We ran GGA-PBEsol on a (0001)-oriented β-Si₃N₄ surface in P6₃/m (film thickness 5.8 Å) and found that its valence band maximum below the vacuum level is 6.23 eV.
When a film, in (110) orientation, of YScN₂ (thickness ≈ 10 Å, indexed as {100} in the underlying cubic cell, In substituted for the outermost Y) is calculated with GGA-PBE, the valence band maximum below the vacuum level is 4.20 eV.
When a (010)-oriented Ga₂AsN surface in Cm (film thickness 10.7 Å) is calculated with GGA-PBEsol, the valence band maximum below the vacuum level is 5.32 eV.
When a (112̄0)-oriented rhombohedral LaAlO₃ surface (film thickness 8.0 Å) is calculated with r²SCAN+D4, the valence band maximum below the vacuum level is 6.38 eV.
We ran DFT-LDA on an atomically thin sheet of BN in Fmm2 (4 ML) and found that its valence band maximum below the vacuum level is 5.95 eV.
When the (100) surface of α-cristobalite SiO2 in P41212 (5.1 Å film) is calculated with PBE+D3(BJ), the valence band maximum below the vacuum level is 8.53 eV. Experiment gives SiO2 (amorphous) an ionisation energy of 9.4 eV.
When a v_Te (q = 0) center in a sheet of ordered AlTe₀.₅Se₀.₅ (cell size N_atoms = 36) is calculated with MS2 (remark: doubtful), the valence band maximum below the vacuum level is 5.64 eV.
We ran PBE+D4 on the (11-20) surface of AlGaO3 in R3c (4.9 Å film) and found that its valence band maximum below the vacuum level is 6.75 eV.
We ran HSE06@PBE on an atomically thin sheet of SnSSe in Cm (2 ML) (remark: doubtful) and found that its valence band maximum below the vacuum level is 6.63 eV.
When a (0001)-oriented trigonal Te surface in P3₁21 (film thickness 11.9 Å) is calculated with WC, the valence band maximum below the vacuum level is 5.28 eV. As measured, Te (P3121) has an ionisation energy of 4.9 eV (sum of gap and electron affinity).
When a (010)-oriented orthorhombic MgSiN₂ surface in Pna2₁ (film thickness 13.0 Å) is calculated with optB88-vdW, the valence band maximum below the vacuum level is 5.58 eV.
When a (010)-oriented monoclinic Li₂ZrO₃ surface in C2/c (film thickness 4.5 Å) is calculated with BLYP, the valence band maximum below the vacuum level is 4.29 eV.
We ran GGA-PBEsol on the (11-20) surface of SnSiGe2 in P3m1 (4.1 Å film, hydrogen-capped) and found that its valence band maximum below the vacuum level is 5.43 eV.
When a (112̄0)-oriented KYF₄ surface in R3̄m (film thickness 10.1 Å) is calculated with GGA-PBEsol, the valence band maximum below the vacuum level is 7.65 eV.
We ran SCAN on a (010)-oriented ordered Na₀.₅Li₀.₅SbSe₂ surface in Cm (film thickness 5.7 Å) and found that its valence band maximum below the vacuum level is 5.02 eV.
When a (0001)-oriented corundum-type In₂O₃ surface in R3̄c (film thickness 7.3 Å) is calculated with HSE06@PBE, the valence band maximum below the vacuum level is 7.88 eV. In the lab, In2O3 (Ia-3) shows an ionisation energy of 8.15 eV.